gas-phase reaction e + InCl2Br → InCl2 + Br⁺ + 2e
functional: PBE0-D3(BJ)//ωB97X-D3(BJ)
remark: not checked against measurements
thermodynamic threshold energy at 0 K: 14.88 eV

polar orthorhombic (Pca21) ZrO2 with Ca on 3.12% of the cation sites and compensating vacancies on 1.56% of the O sites, (111) film at +3% biaxial strain, one quasi-random Zr31CaO63 cell, uniform polarization reversal with oxygen crossing the cation planes, through Pbcm
functional: r²SCAN+rVV10
transition-state volume per cation: 34.70 Å³
computed energy gap (at the transition state): 3.89 eV